DFT results

Calculations on Zr₄GaC (space group P4/mcc, #124) with LAK (remark: doubtful: it includes the strain energy of another functional's geometry) yield a heat of formation of -0.31 eV per atom.
With DFT (LDA), we obtain for a neutral silver-site vacancy (8-fold site) in Mg₅Ag₄Cu (space group P4/mmm, #123) (supercell size: 40 atoms) a DOS near EF (about ±0.4 eV) of 0.293 states/eV per atom.
Calculations on Rb4In4PoTe3 (space group Cm) with DFT-PBEsol yield a heat of formation of -0.61 eV per atom.
With PET-OMat-S (machine-learned potential), we obtain for a bromine dopant on an iodine site (next to 2 In, 3 Rb and 1 Tl) in Rb₂TlInI₄ (space group P2/m, #10) (substitution level 1/16) a substitutional energy of -0.43 eV.
Calculations on BaReF6 (space group R-3m) with SevenNet-0 (machine-learned potential) yield an incompressibility of 48 GPa.
With r2SCAN+D3(BJ), we obtain for a tin dopant on an indium site (site 4 of 8) in In₄TeSe₂S (space group Pm, #6) (substitution level 1/16) a substitutional energy of 1.47 eV.
Calculations on Hf₅Ta₂C₇ (space group P1̄, #2) with DFT-r2SCAN yield a unit cell dimension a of 3.236 Å, a b-axis lattice constant of 5.618 Å and a c-axis lattice parameter of 9.724 Å.
With r2SCAN+D3(BJ), we obtain for a 2D sheet of AsP (space group P2₁/m, #11) (1-layer slab) a heat of formation of 0.15 eV per atom.
With DFT-HSE06, we obtain for the (110) surface of Li₈Pb₃ (space group C2/m, #12) (t_film = 4.0 Å) (remark: doubtful: it includes the strain energy of another functional's geometry) an E_surf of 0.57 J m⁻².
Calculations on a neutral Ga-on-P antisite (site 2 of 5) in Ga8P5As3 (space group R3m) (48-atom cell, from the pure elements) with BEEF-vdW (remark: doubtful: it includes the strain energy of another functional's geometry) yield a ΔEf of 2.58 eV.
Calculations on the (101̄0) surface of Sc₃FeGa₃Sn₂ (space group P6̄2m, #189) (t_film = 6.0 Å) with DFT-r2SCAN yield an E_surf of 1.01 J m⁻².
With DFT-r2SCAN, we obtain for PdFe₃CuNi₂ (space group P1, #1) a magnetization M of 1.52 Bohr magnetons per atom.
With SevenNet-0 (machine-learned potential), we obtain for V₂MoMn (space group F4̄3m, #216) a heat of formation of -0.14 eV per atom.
With vdW-DF3-opt2, we obtain for a neutral scandium-on-palladium antisite (4-fold site) in Sc₂HfPd₃Ge₃ (space group Amm2, #38) (36-atom supercell, elemental reference states) (remark: doubtful: it includes the strain energy of another functional's geometry) a ΔEf of 0.63 eV.
Calculations on the (100) surface of CaFeSn₃ (space group I4mm, #107) (t_film = 9.4 Å) with DFT-PBEsol (remark: doubtful: the cells may differ in a second way, such as a distortion that only some of them made, so their differences needn't come from the stated change) yield a largest on-site spin moment of 1.684 μ_B.
With r2SCAN+rVV10, we obtain for a sheet of Mo3S2SeTe3 (space group Cm) (2 layers) a ⟨dNN⟩ of 2.521 Å, a separation of the outermost nuclei along the surface normal of 10.71 Å and an average spacing between neighboring layers of 6.839 Å.
With DFT-HSE06, we obtain for the (110) surface of VAlO3 (space group P21/m) (10.4 Å film) (remark: not the ground state) a calculated band gap of 3.02 eV.
With DFT-HSE06, we obtain for HgZn₃SSe₃ (space group P1, #1) a calculated largest Eg near the Fermi energy of 1.544 eV and a calculated energy separation between the highest filled and lowest empty states of 1.544 eV.
Calculations on a neutral barium-site vacancy in BaCaGa₂Si₂ (space group P6₃/mmc, #194) (36-atom supercell, elemental reference states) with DFT-r2SCAN yield a ΔEf of 2.55 eV.
With DFT-PBEsol, we obtain for Li8Ba2BiSb3 (space group Pm) an avg. distance from Bi to its 7 NNs of 2.910 Å and an avg. distance from Sb to its 7 NNs of 2.878 Å.
With DFT-HSE06, we obtain for the (110) surface of La₈Zn (space group I4/mmm, #139) (t_film = 7.5 Å) (remark: doubtful: it includes the strain energy of another functional's geometry) an E_surf of 0.73 J m⁻².
With HSE06+D3(BJ), we obtain for a 2D sheet of Ta₂CrS₅Se (space group Cm, #8) (2 monolayers) a DOS near EF (about ±0.2 eV) of 0.227 states/eV per atom, a spin polarisation near the Fermi level of -100 % and a largest on-site spin moment of 2.640 μ_B.
With PET-OMat-S (machine-learned potential), we obtain for a neutral As-on-Sb antisite (site 3 of 3) in InGa3AsSb3 (space group Pmm2) (32-atom cell, from the pure elements) a ΔEf of -0.24 eV.
With DFT-PBEsol, we obtain for a beryllium dopant on an indium site in InVO₄-V (substitution level 1/4) a substitutional energy of 0.18 eV.
Calculations on the (112̄0) surface of Cs₂LiCrBr₆ (space group P3̄m1, #164) (t_film = 11.2 Å) with vdW-DF2 (remark: doubtful: it includes the strain energy of another functional's geometry) yield an E_surf of 0.26 J m⁻².
Calculations on a lithium dopant on a magnesium site (4-fold site) in Mg₉Si₅ (space group P6₃/m, #176) (substitution level 1/18) with optPBE-vdW (remark: doubtful: it includes the strain energy of another functional's geometry) yield a substitutional energy of -0.07 eV.
Calculations on a neutral thallium-on-antimony antisite (site 2 of 2) in AuTlSb (space group Pna2₁, #33) (24-atom supercell, elemental reference states) with DFT-PBEsol yield a ΔEf of 0.55 eV.
With r2SCAN+rVV10, we obtain for the (110) surface of MgRuNiAl (space group F4̄3m, #216) (t_film = 4.2 Å) an E_surf of 2.01 J m⁻².
Calculations on a sheet of InGa3Se4 (space group Cm) (1 layer) with rVV10 yield a CBM effective mass of 0.15 m₀.
Calculations on Ta4AlC3 (space group P63/mmc) with r2SCAN+D3(BJ)-ATM yield a DOS near EF (about ±0.4 eV) of 0.305 states/eV per atom.
Calculations on a neutral niobium-site vacancy (site 4 of 4) in Nb₂WAlC₂ (space group P3m1, #156) (supercell size: 48 atoms) with DFT-r2SCAN yield a DOS near EF (about ±0.4 eV) of 0.374 states/eV per atom.
With HISS+SOC, we obtain for the (112̄0) surface of MgCdSeTe (space group R3m, #160) (t_film = 4.4 Å) (remark: doubtful: it includes the strain energy of another functional's geometry) an E_surf of 0.29 J m⁻².